Simulation summary

Calculations on CaAgSn2 [P4/mmm] with DFT (r2SCAN) yield an electronic density of states at the Fermi level N(E_F) of 0.40 per eV per atom.
Calculations on C7Lu4 [P21/c] with DFT (r2SCAN) yield an electronic density of states at the Fermi level N(E_F) of 0.020 per eV per atom.